{"formula": "monoclinic HfO2", "sg": "No. 14", "case": "Nb–vacancy complex (Nb_Hf–V_O), charge 0, spin 1/2, on the O site with 4 Hf at a mean 2.20 Å, about C1 symmetry, nucleus: Hf with 6 O at 2.06 to 2.19 Å, 3.35 Å from the atom with the most spin", "xc": "r2SCAN on HSE06 geometries", "remark": "hardly checked against measurements for such a metal; the isotropic part lacks core polarization", "¹⁷⁷Hf isotropic hyperfine parameter a_iso [MHz]": -24.4, "dipolar ¹⁷⁷Hf hyperfine coupling constant T (A∥ = a_iso + 2T) [MHz]": -1.54}